Simulation summary

CS2 (Pbcn), at 6 GPa | M05 | calculated E<sub>gap</sub>: 3.4 eV